We ran LAK on r2SCAN geometries on an In atom (bonded to 5 O; 3.63 Å from the defect) at an O vacancy holding two H (charge 0; as two H on metals; the missing O was bonded to 4 Zn; nearest metals Zn at 1.7 Å, Zn at 2.0 Å, Zn at 2.5 Å, Zn at 3.1 Å and Zn at 3.4 Å) in amorphous indium zinc oxide with an atomic In:Zn ratio of 1:3 (remark: such values missed their lab check, which had only other elements; a learned potential made the glass; includes a lasting rearrangement of the glass) and found that its quadrupole coupling C_Q of ¹¹⁵In is -210 MHz.

We ran hybrid DFT (HSE06) on sodium on the aluminum site in AlN (charge +2, spin 1, about C3v symmetry, nucleus: Al with 4 N at 1.86 to 1.89 Å, 1.89 Å from the atom with the most spin, mean of 6 alike) (remark: the ground state is unsure; may be spin-contaminated) and found that its quadrupole coupling eQVzz/h of ²⁷Al is 4.78 MHz, its field-gradient asymmetry η is 0.84, its net spin on the atom (in its Voronoi cell) is -0.002 electrons, its net s spin on the atom (in its PAW sphere) is -0.003 electrons, its net p spin on the atom (in its PAW sphere) is -0.006 electrons and its net d spin on the atom (in its PAW sphere) is 0.004 electrons.

We ran harmonic transition-state theory on RPBE//rev-vdW-DF2 on H$_2$O$_2$(ads) → 2 OH(ads) on Mo(110) with 8.9 preadsorbed Cl atoms per nm² (1.12 nm² of surface per periodic cell) (remark: an adsorbed state may be short-lived; only a state on top of the layer, and a chemisorbed one may have been missed; the barrier may be too high, as the path starts above the reactants' lowest state; the layer rearranges into a higher form than its reference, and a lower one may exist; the saddle is mainly another motion than the bond's breaking; the reactant is unbound in this method, so this means little) and found that its log10 of the forward rate constant in s⁻¹ (200 °C) is -3.1, its log10 of the forward rate constant in s⁻¹ (300 °C) is -0.6 and its log10 of the forward rate constant in s⁻¹ (400 °C) is 1.1.

We ran DFT (r2SCAN) on an In atom (bonded to 6 O; 2.77 Å from the defect) at interstitial H (charge -1; as H on metal; nearest metals In at 1.8 Å, In at 2.1 Å, In at 2.8 Å, Ga at 3.1 Å and In at 3.2 Å) in amorphous indium gallium zinc oxide with an atomic ratio of In:Ga:Zn = 2:1:1 (remark: not checked against measurements; a learned potential made the glass; usually not the lowest form at this charge; without the cell's charged background, about 0.2 eV higher per unit of positive charge; with the core hole its sign may differ) and found that its initial-state In 1s binding-energy shift (relative to its element's mean in the defect-free film) is 0.38 eV and its initial-state In 1s binding-energy shift (relative to the same atom without the defect) is 0.13 eV.

When a single Ag-for-Ta substitution 0.9 Å deep in the N-terminated ε-TaN(10$\bar{1}$1) slab is calculated with RPBE on rescaled rev-vdW-DF2 geometries (remark: the same calculation in rev-vdW-DF2 missed its lab check on pure metals; a host atom moved far off its site), the substitution energy (Ag taken from solid Ag, Ta returned to solid Ta) is 2.40 eV and the segregation energy (from the like site 3.3 Å deep, negative if this site is favored) is -2.21 eV.

When the reaction Ni(Me-amd)2* → Ni(CH3NC(CH3)NCH2)(Me-amd)* + H* on Al-terminated Ni2Al3(10-11) (Me-amd: N,N'-dimethylacetamidinate) is calculated with RPBE//rev-vdW-DF2 (remark: the barrier may be too low, as DFT didn't follow the whole path), the activation barrier from the adsorbed reactant is 1.32 eV and the energy of the transition state relative to the gas-phase reactant is -1.88 eV.

We ran DFT (PBEsol) on Ti on the Si site at the (101) twin boundary in MnP-type NiSi (0.99 solute atoms/nm²) (remark: not checked against measurements; a lower structure may exist) and found that its segregation energy from the same sort of site in bulk NiSi (negative if bound) (most stable site) is -0.96 eV.

When P on S's site in zinc-blende ZnS in F-43m (charge -1, Td symmetry, local vibrational mode: the highest of 2, 3-fold degenerate) is calculated with DFT (r2SCAN), the share of the mode's kinetic energy (on the defect's P) is 0.74, the share of the mode's kinetic energy (on a Zn 2.26 Å from the defect's P, the highest in share of 4 such) is 0.05, the share of the mode's kinetic energy (on a Zn 2.26 Å from the defect's P, the 2nd highest in share of 4 such) is 0.05, the share of the mode's kinetic energy (on a Zn 2.26 Å from the defect's P, the 3rd highest in share of 4 such) is 0.05 and the share of the mode's kinetic energy (on a Zn 2.26 Å from the defect's P, the 4th highest in share of 4 such) is 0.05.

When the Al-Cl complex (substitutional Al and off-center substitutional Cl on two Ru sites) in Ru in P6$_3$/mmc (supercell of 96 sites, pair distance 3.15 Å, ideal sites 2.65 Å apart, no shared host neighbours, Cl with 4 neighbouring Ru) is calculated with RPBE on rescaled r2SCAN geometries (remark: the same calculation in r2SCAN missed its lab check on indium's pairs in Cu and Ag; may include binding to the vacancy beside Cl; the interaction reaches far, so further shells and periodic images may matter), the binding energy (positive if they attract) is 0.184 eV.

When an ordered monolayer of the alcohol C4H10O (R-OH → RO* + H*, R = butyl, H* on a surface anion) on clean (10$\bar{1}$0) facet of GaN (4.06 molecules/nm², 2 per cell) is calculated with rev-vdW-DF2 (remark: not checked against measurements), the reaction energy per molecule (from the uncoated surface and the gas, negative if favourable) is -2.68 eV and the reaction energy per area (from the uncoated surface and the gas, negative if favourable) is -10.9 eV/nm².

When Ta_Si at the Si core of the vacancy-type Frank partial dislocation in SiC in P6$_3$mc (polytype 4H, Burgers vector b = 1/4[0001], line sense ⟨11-20⟩, fault lying in (0001), best core structure located, defects 12.3 Å apart along the core) is calculated with DFT (r2SCAN), the distance from Ta to its nearest atom (at the core, charge +1) is 2.05 Å, the Löwdin charge of Ta (at the core, charge +1) is 1.27 e, the distance of its best site from the core's centre (charge +1) is 2.0 Å and the excess Voronoi volume of its best site in the clean core (charge +1) is 13.7 %.

When the reaction H2Se(g) → SeH* + H* (dissociative adsorption; SeH goes to the In atom and H to the P atom) at the two atoms of one dimer (bare In and bare P) on clean InP(001)-2×4 with mixed dimers (calculated in a cell of 2.77 square nanometers) is calculated with r2SCAN+rVV10, the length of the new Se-In bond in the product is 2.56 Å and the length of the new H-P bond in the product is 1.42 Å.